Computed values

crystal, symmetry, system, functional, total spin magnetic moment of the cell [μ_B], maximum atom-resolved spin moment [μ_B]
tetragonal NbPO5 (niobium oxide phosphate), P4/nmm, "Hf-for-Nb substitution, 1/4 substitution", PBEsol, 0.925, 0.308